Calculated properties

r²SCAN on HSE06 geometries gives the V(O)-Si(Hf) complex in ferroelectric orthorhombic HfO2 (charge -1, spin 1/2, on the O site with 3 Hf at a mean 2.10 Å, about C1 symmetry, nucleus: Hf with 6 O at 2.00 to 2.29 Å, 3.28 Å from the atom with the most spin) (remark: the electron may be partly the host's own; the isotropic part lacks core polarization) an isotropic ¹⁷⁷Hf hyperfine coupling a of 37.3 MHz and an axial ¹⁷⁷Hf hyperfine coupling b (A∥ = a + 2b) of 3.37 MHz.